## V3BrCl2F6 [C2/m]
r²SCAN+U+rVV10 results
mass density: 3.36 g/cm3
energy above the lowest-energy combination of other phases: 36 meV atom⁻¹

## BaCu14O8 [C2/c]
r²SCAN+U results
enthalpy of formation: -0.8 eV atom⁻¹

## FeNiPt2 [P4/mmm]
r²SCAN results
volume per atom: 14 Å³ per atom

## AsTeI [R3m]
HSE06+D3 results
calculated E_g: 1.3 eV

## orthorhombic dicobalt phosphide, (201)-oriented surface
r²SCAN results
surface energy γ: 2.0 J/m2

## CsBaHfNbO6 [F-43m]
r²SCAN results
remark: without LO-TO splitting
highest-frequency Γ mode without LO–TO splitting: 788 cm^-1

## Pt2GaSn [P6_3/mmc]
r²SCAN results
magnetization M: 0.0 μB per atom

## In2Se2S [P6_1]
r²SCAN+rVV10 results
enthalpy of formation: -0.7 eV atom⁻¹

## BaGaBi [P3m1]
r²SCAN results
mass density: 6.76 g/cm3
energy above the lowest-energy combination of other phases: 57 meV atom⁻¹
cohesive energy (E_coh): 3.12 eV atom⁻¹

## chalcopyrite cadmium silicon arsenide
r²SCAN+rVV10 results
magnetization M: 0.0 μB per atom

## Mg2Cu3Si [P63/mmc]
r²SCAN results
shear elastic modulus: 73 GPa
Young's modulus E: 180 GPa

## Li2B4O7 [I41cd]
r²SCAN results
magnetization M: 0.0 μB per atom

## HoCoSn [Pnma], (201)-oriented surface
r²SCAN results
electron work function: 3.8 eV

## LuHf7NiRh4Ir3Bi8 [R3m]
r²SCAN+rVV10 results
enthalpy of formation: -0.7 eV atom⁻¹

## SrAuO2 [C2/m]
an optimally tuned hybrid (PBE-based) results
optimally tuned short-range exact-exchange fraction: 23.4 %
spread of the Wannier function used for tuning: 1.19 Å²

## Ni2Co3O9 [P-1]
r²SCAN results
mass density: 5.99 g/cm3
energy above the lowest-energy combination of other phases: 39 meV atom⁻¹
cohesive energy (E_coh): 4.57 eV atom⁻¹
N(E_F): 0.32 per eV per atom